Calculated properties

Q: What does LAK on r2SCAN geometries give for an O atom (bonded to 4 Zn at 1.87 to 2.02 Å) in a-InGaZnO4 (low density, 5.53 g/cc) (defect-free, quenched sample 5) (remark: such values missed their lab check; a learned potential made the glass)?
A: The nuclear quadrupole coupling constant C_Q of ¹⁷O is 2.06 MHz.